Computed values

1. MnCu2Ga (P4/mmm), Pb substituting for Ga, 1 in 8: r2SCAN near-Fermi-level density of states (DOS, window half-width ≈ 0.4 eV) 0.370 states/eV per atom, spin polarization ratio near the Fermi energy -4.41 %, total spin moment m_s of the cell 0.148 μ_B, largest local magnetic moment (spin contribution) 3.729 μ_B
2. trigonal Cu₄Ti₃Ge₂ (P31m): HSE06 near-Fermi-level density of states (DOS, window half-width ≈ 0.4 eV) 0.351 states/eV per atom
3. orthorhombic Zn₃RuLa₄ (Fmmm): BLYP near-Fermi-level density of states (DOS, window half-width ≈ 0.4 eV) 0.797 states/eV per atom
4. TiRuP (P31m), Te substituting for P (next to 6 Ru and 3 Ti), 1 in 9: r²SCAN+D3(BJ)-ATM near-Fermi-level density of states (DOS, window half-width ≈ 0.4 eV) 0.590 states/eV per atom
5. delta-WN (P-6m2), boron on the nitrogen site (BN), 12.5% B: PBEsol+SOC near-Fermi-level density of states (DOS, window half-width ≈ 0.4 eV) 0.450 states/eV per atom
6. Sr3Ag11 (C2/m), La substituting for Sr (16-fold site), 1 in 6: r2SCAN near-Fermi-level density of states (DOS, window half-width ≈ 0.4 eV) 0.346 states/eV per atom
7. K3ZrTa2O9 (P-3m1), neutral K vacancy (site 2 of 2), 45-atom cell: SOGGA11 near-Fermi-level density of states (DOS, window half-width ≈ 0.4 eV) 0.485 states/eV per atom
8. hexagonal ZnCaSi (P6₃/mmc), neutral zinc monovacancy (VZn), 54-atom cell: HSE06 near-Fermi-level density of states (DOS, window half-width ≈ 0.4 eV) 0.108 states/eV per atom
9. ScCu6O8 (Fm-3m), neutral Sc interstitial, 30-atom cell: mBEEF near-Fermi-level density of states (DOS, window half-width ≈ 0.4 eV) 0.426 states/eV per atom
10. orthorhombic Ta₂TiZrSi₈ (Pmm2), lead on the titanium site (PbTi), 1 in 4: HSE06 near-Fermi-level density of states (DOS, window half-width ≈ 0.4 eV) 0.304 states/eV per atom
11. trigonal Ga₃Au₄Sb₃ (P3m1), zinc on the gold site (ZnAu) (site 3 of 4), 1 in 12: r²SCAN+SOC near-Fermi-level density of states (DOS, window half-width ≈ 0.4 eV) 0.348 states/eV per atom
12. ScCoAl5 (P4/mmm): LDA near-Fermi-level density of states (DOS, window half-width ≈ 0.4 eV) 0.333 states/eV per atom
13. YAg2Si2 (I4/mmm): PBEsol near-Fermi-level density of states (DOS, window half-width ≈ 0.4 eV) 0.236 states/eV per atom
14. orthorhombic NiSi (Pmmn), tin on the silicon site (SnSi), 1 in 16: r²SCAN+SOC (remark: doubtful: the cells may differ in a second way, such as a distortion that only some of them made, so their differences needn't come from the stated change) near-Fermi-level density of states (DOS, window half-width ≈ 0.4 eV) 0.291 states/eV per atom
15. A15 Nb3Ge (Pm-3n), Au substituting for Ge, 1 in 8: r2SCAN near-Fermi-level density of states (DOS, window half-width ≈ 0.4 eV) 0.995 states/eV per atom
16. Ti2Ta2CoAl7 (Imm2), neutral H interstitial, 24-atom cell: PBEsol near-Fermi-level density of states (DOS, window half-width ≈ 0.4 eV) 0.562 states/eV per atom, spin polarization ratio near the Fermi energy -1.07 %, total spin moment m_s of the cell 0.622 μ_B, largest local magnetic moment (spin contribution) 0.315 μ_B
17. Nb2Pt3S6Se4 (P3m1), neutral Pt-on-S antisite (site 3 of 6), 45-atom cell: optB88-vdW near-Fermi-level density of states (DOS, window half-width ≈ 0.4 eV) 0.333 states/eV per atom
18. LiAgCu4Ga2S8 (Amm2): r2SCAN near-Fermi-level density of states (DOS, window half-width ≈ 0.4 eV) 0.619 states/eV per atom
19. Nb2Ru3Al (P4/mmm): rVV10 near-Fermi-level density of states (DOS, window half-width ≈ 0.4 eV) 0.862 states/eV per atom
20. tetragonal GaPt₉V₂ (P4/mmm): r2SCAN near-Fermi-level density of states (DOS, window half-width ≈ 0.4 eV) 0.743 states/eV per atom, spin polarization ratio near the Fermi energy 47.11 %, largest local magnetic moment (spin contribution) 1.411 μ_B
21. monoclinic PtBaP₂ (P2/m), palladium on the platinum site (PdPt), 1 in 8: r2SCAN near-Fermi-level density of states (DOS, window half-width ≈ 0.4 eV) 0.117 states/eV per atom
22. tetragonal Al₅Ru₈Ti₃ (I4mm): PBEsol near-Fermi-level density of states (DOS, window half-width ≈ 0.4 eV) 0.682 states/eV per atom
23. rhombohedral Mg₃Ca₄ (R-3), neutral calcium self-interstitial (Caᵢ), 28-atom cell: SCAN+rVV10 near-Fermi-level density of states (DOS, window half-width ≈ 0.4 eV) 0.827 states/eV per atom
24. monoclinic Al₄CuNi₂ (Cm): r2SCAN near-Fermi-level density of states (DOS, window half-width ≈ 0.4 eV) 0.395 states/eV per atom